Formula  Case  Method  Remark  Result
hydroxylated α-Al2O3(0001), with 15.3 bridging OH per nm²  O atom (in a molecule with no bond to the surface; bonded to H and P; donating an H bond to O; one of 2 alike) of intact adsorbed BuPO3H2, coverage 0.73 per nm²  PBEsol ΔSCF on r²SCAN+rVV10 geometries  not checked against measurements  core-level O 1s binding-energy shift (relative to O bonded to H and P in gaseous BuPO3H2) -2.74 eV
interstitial H atom close to the interface between Al2O3 and 4H-SiC(0001)  3.8 Å into the amorphous Al2O3 from interface 2, the C face, (000-1), of 4H-SiC against Al2O3, bonded to 2 O at charge +1, bonded to 1 O at charge -1, Fermi level at the VBM of 4H-SiC, against H2 molecules  HISS  one site in one model; involves a charge that breaks a bond of the interface's own; the H stays a proton, with its electrons on the stack's own atoms; not checked against measurements  formation energy (charge -1) 0.82 eV
CH3NC(CH3)NCH2* on Al/Ru-terminated RuAl(110)  -  detailed balance with unit sticking on optB88-vdW//rev-vdW-DF2  the same calculation in rev-vdW-DF2 missed its lab check on binding energies  log10 of the desorption rate constant in s⁻¹ (200 °C) -12.8; log10 of the desorption rate constant in s⁻¹ (300 °C) -7.3; log10 of the desorption rate constant in s⁻¹ (400 °C) -3.4
adsorbed SiH2Cl2 → adsorbed SiHCl2 + adsorbed H on Co/Si-terminated CoSi(100) bearing 1.3 iPr-amd ligands per nm²  1.56 nm² cell, iPr-amd: N,N'-diisopropylacetamidinate  r²SCAN+rVV10//rev-vdW-DF2  the same calculation in rev-vdW-DF2 missed its lab check on clean surfaces' barriers; the slab's lower magnetic state isn't used  reverse activation barrier from the separately adsorbed products 0.59 eV; energy of the transition state relative to the gas-phase reactant -1.74 eV
2×1-reconstructed, hydrogen-passivated silicon (001) surface under −3.0% epitaxial strain  neutral S atom on Si's site, 2.22 nm² cell  r²SCAN+rVV10  a carrier lies partly on the slab's underside  change in the cell's outward dipole (with S in the fourth atomic layer (under a dimer row), from the slab with S in the ninth atomic layer) 0.18 e Å; change in the cell's outward dipole (with S in the sixth atomic layer, from the slab with S in the ninth atomic layer) 0.12 e Å
reaction Cu(hfac)(cod)* → Cu(cyclo[CH2CH2CHCHCH2CHCHCH])(hfac)* + H* on Al-terminated θ-CuAl2(001) precovered with 1.6 hfac per nm²  1.83 nm² cell, cod: 1,5-cyclooctadiene, hfac: hexafluoroacetylacetonate  r²SCAN+rVV10//rev-vdW-DF2  the same calculation in rev-vdW-DF2 missed its lab check on clean surfaces' barriers; the barrier may be far too high, as the path may not begin at the reactant's lowest pose; the surface itself rearranges; the layer rearranges into a higher form than its reference, and a lower one may exist; the barrier may be too low, as DFT didn't follow the whole path  energy of the transition state relative to the gas-phase reactant -0.80 eV
S/Ag(111) with 13.9 S atoms nm⁻² adsorbed on the originally clean surface  0.86 nm² cell  r²SCAN+rVV10  a rebuilt layer, which a real surface needn't reach; from a provisional projection  mean S-Ag ICOHP (added S bonded to 5 Ag, with at least one of those over 0.6 Å above it) -1.36 eV; mean S-Ag bond order ICOBI (added S bonded to 5 Ag, with at least one of those over 0.6 Å above it) 0.23
an SnS-type monolayer of SnGeSe2 (Ge and Se above, Sn and Se below)  in a form with the polar displacement along the diagonal, on its own relaxed lattice  PBEsol  not checked against measurements  energy relative to the polar form 8.81 meV per 4-atom cell